{"formula": "(101)-oriented alpha-cristobalite SiO2 with a silanol number of 4.9 OH/nm2 (all single silanols)", "case": "reaction OH* + AcOH → OAc* + H2O (surface group's replacement), cell area 1.63 nm²", "xc": "transition-state theory on rev-vdW-DF2//r2SCAN+rVV10", "remark": "not checked against measurements", "log10 of the rate of crossing the barrier in s⁻¹ (from the gas at 1 Torr, per free site, 100 °C)": -5.1, "log10 of the rate of crossing the barrier in s⁻¹ (from the gas at 1 Torr, per free site, 200 °C)": -4.0, "log10 of the rate of crossing the barrier in s⁻¹ (from the gas at 1 Torr, per free site, 300 °C)": -3.2, "log10 of the rate of crossing the barrier in s⁻¹ (from the gas at 1 Torr, per free site, 400 °C)": -2.6, "log10 of the rate constant of crossing the barrier in s⁻¹ (from the adsorbed state, 100 °C)": -4.5, "log10 of the rate constant of crossing the barrier in s⁻¹ (from the adsorbed state, 200 °C)": -0.9}
{"formula": "splitting of surface-bound SiH3Cl into adsorbed SiH3 and one chlorine adatom on the silicon-terminated (10-12) face of NbSi2 precovered with 5.2 iodine atoms per square nanometer", "case": "supercell area of 1.53 nm²", "xc": "optB88-vdW//rev-vdW-DF2", "remark": "the same calculation in rev-vdW-DF2 missed its lab check on clean surfaces' barriers; the layer rearranges into a higher form than its reference, and a lower one may exist; an adsorbed state may be short-lived; the saddle has no imaginary mode on a rigid slab; the surface itself rearranges", "reverse activation barrier from the separately adsorbed products [eV]": 1.21}